| Formula | Symmetry | Theory | Remark | Result |
|---|---|---|---|---|
| Ca3Co2Te2O12 | P1 | r2SCAN+U shifted to the HSE06 gap | - | n(0) 2.12; ε$_{inf}$ 4.48; refractive index at a wavelength of 589 nm 2.25; double refraction at long wavelengths 0.241; double refraction for 589 nm light 0.353; Abbe coefficient 8.5 |
| Rh$_2$ZrIn | #139 | r²SCAN | - | average interband dielectric loss factor ε″ over the 800–2500 nm band 18 |
| Cu$_2$O(AsO$_4$) | #58 | r²SCAN | - | ρλ along the worst axis 118 ×10⁻¹⁶ Ω m² |
| CrCo$_5$Al$_6$ | #65 | r²SCAN | - | V/N 11.8 Å3/atom |
| ZrTiCS | #186 | r²SCAN | - | modulus of rigidity 125 GPa; Young's modulus E 304 GPa; Poisson's ratio 0.21; density ρ 5.43 g cm⁻³; bulk modulus of elasticity 177 GPa; universal anisotropy index A^U 0.10 |
| ScCo2GeC | Cmcm | r²SCAN | - | imaginary part of the interband dielectric function at 3 eV 12; imaginary part of the interband dielectric function at 5 eV 8.9 |
| HfFe$_6$P$_4$ | #187 | r²SCAN | - | ρλ along the worst axis 105 ×10⁻¹⁶ Ω m² |
| Ca$_2$Ni$_3$PdSn$_4$ | #115 | r²SCAN | - | main component V$_{zz}$ of the EFG tensor at Ca 0.53 ×10²¹ V/m²; quadrupole asymmetry parameter for calcium 0.08; abs(C$_Q$) for Ca 0.520 MHz; highest NQR transition frequency for Ca 0.111 MHz; main component V$_{zz}$ of the EFG tensor at Pd 3.72 ×10²¹ V/m²; quadrupole asymmetry parameter for palladium 0.00 |
| Sr$_2$(NO$_3$)(OH)$_3$ | #189 | r²SCAN | - | number of 2p electrons per nitrogen atom in filled states 1.8; occupied N 2p band center relative to the valence band maximum -8.24 eV; number of 1s electrons per hydrogen atom in filled states 0.3; occupied H 1s band center relative to the valence band maximum -4.10 eV; number of 2p electrons per oxygen atom in filled states 4.8; occupied O 2p band center relative to the valence band maximum -2.12 eV |
| C$_5$H$_8$O$_5$Zn | #14 | r2SCAN+rVV10 | - | ⟨V$_{Bader}$⟩(Zn) 9.8 Å³; ⟨V$_{Bader}$⟩(H) 5.3 Å³; ⟨V$_{Bader}$⟩(C) 7.0 Å³; ⟨V$_{Bader}$⟩(O) 15.7 Å³ |
| TaCoNiRh | #47 | r²SCAN | - | ⟨V$_{Bader}$⟩(Ta) 12.4 Å³; ⟨V$_{Bader}$⟩(Co) 11.6 Å³; ⟨V$_{Bader}$⟩(Ni) 11.7 Å³; ⟨V$_{Bader}$⟩(Rh) 15.7 Å³ |
| BaRhAl$_4$ | #51 | r²SCAN | - | elastic stiffness C11 121 GPa; elastic stiffness C12 46.8 GPa; elastic stiffness C13 27.8 GPa; elastic stiffness C22 129 GPa; elastic stiffness C23 35.5 GPa; elastic stiffness C33 75.6 GPa |
| WMo$_3$Se$_2$S$_6$ | #187 | r2SCAN+rVV10 | - | main component V$_{zz}$ of the EFG tensor at W -18.4 ×10²¹ V/m²; quadrupole asymmetry parameter for tungsten 0.00; main component V$_{zz}$ of the EFG tensor at Se -9.64 ×10²¹ V/m²; quadrupole asymmetry parameter for selenium 0.00 |
| Ni2Al2Se5 | P-3m1 | r2SCAN+rVV10 | - | DOS effective mass m$_d$* of the conduction band 6.7 m₀; N$_C$ (300 K) 4.4e+20 cm^-3; ΔE to next CB (same spin) 0.27 eV; effective hole mass 1.3 m₀; valence-band density-of-states effective mass 3.0 m₀; VB effective density of states at 300 K 1.3e+20 cm^-3 |
| C$_{17}$H$_{15}$BrO$_3$S | #2 | r2SCAN+rVV10 shifted to the HSE06 gap | - | n(0) 1.81; ε$_{inf}$ 3.29; refractive index at a wavelength of 589 nm 1.87; double refraction at long wavelengths 0.269; double refraction for 589 nm light 0.305; Abbe coefficient 21 |
| SmTbO$_2$Se | #156 | HSE06 | 4f levels left out | theoretical energy band gap 3.12 eV |